First-principles data

Q: What does HSE12 give for zirconium diselenide (P63mc, no. 186)?
A: The average electron effective mass is 0.56 m_e.

Task: estimate the HSE result for Pb substituting for Sn in PtNi5Sn2 (I4/mmm) (1 in 8).
Answer: density of states N(E) averaged over approximately E_F ± 0.4 eV 0.428 states/eV per atom

Task: estimate the HSE result for a P atom occupying a B lattice site in B1 Ni3 Zn2 (C2/m, no. 12) (1 of 6 replaced).
Answer: density of states N(E) averaged over approximately E_F ± 0.4 eV 0.297 states/eV per atom

Task: estimate the r²SCAN result for Si6 V1 W2(001) (C222, no. 21) (19.3 Å thick film).
Answer: density of states N(E) averaged over approximately E_F ± 0.2 eV 0.358 states/eV per atom

Task: estimate the PET-OMat-S+D3(BJ) (machine-learned potential) result for a Zn atom occupying a Si lattice site in stishovite (silica) (P42/mnm, no. 136) (1 of 8 replaced).
Answer: ΔE_sub 8.06 eV

Task: estimate the GGA-PBEsol result for Ca1 Mg1 O2 (Pmmn, no. 59).
Answer: bulk modulus 132 GPa

Q: What does HSE give for Al1 Ge1 O5 Y1 (Pbam, no. 55) (remark: doubtful: it includes the strain energy of another functional's geometry)?
A: The heat of formation is -2.88 eV atom⁻¹.

Q: What does SOGGA give for Al3 Ga1 In6 P10 (Pm, no. 6)?
A: The volume per atom is 23.0 Å³/atom.